Simulation summary

With GGA-PBEsol, we obtain for BaMoS4 (No. 88) (+1.6% isotropic strain within the (001) plane) an energy relative to the unstrained cell of 1.782 meV/atom and a mean in-plane stress, positive in tension of 0.707 GPa.
Calculations on AlAgF6 (No. 148) (-2% uniaxial deformation along [0001]) with AM05 yield an energy relative to the unstrained cell of 0.818 meV/atom and a uniaxial stress, positive in tension of -1.137 GPa.
With GGA-PBEsol, we obtain for Cu4In4Se7S (No. 44) (-3.6% uniaxial deformation along [010]) an energy relative to the unstrained cell of 6.888 meV/atom and a uniaxial stress, positive in tension of -2.506 GPa.
With MACE-MPA-0 (machine-learned potential), we obtain for Co3Pt2 (P-3m1) (+1.5% biaxial strain in the (0001) plane, other dimensions held) an energy relative to the unstrained cell of 9.714 meV/atom and a mean in-plane stress, positive in tension of 7.507 GPa.
Calculations on CH7N7O4 (No. 7) (+3.6% isotropic strain within the (001) plane) with rVV10 yield an energy relative to the unstrained cell of 1.137 meV/atom and a mean in-plane stress, positive in tension of 0.532 GPa.
Calculations on ZrHfSe2Te2 (No. 10) (-1.5% uniaxial deformation along [100]) with DFT-LDA yield an energy relative to the unstrained cell of 0.977 meV/atom and a uniaxial stress, positive in tension of -0.834 GPa.
With SevenNet-0 (machine-learned potential), we obtain for kotulskite (palladium monotelluride) (+0.75% shear deformation between [1-100] and [0001]) an energy relative to the unstrained cell of 0.042 meV/atom and a shear stress of 0.082 GPa.
Calculations on Ta2Au3 (I4/mmm) (+2% uniaxial strain along [100]) with GGA-PBEsol (remark: doubtful) yield an energy relative to the unstrained cell of 4.355 meV/atom.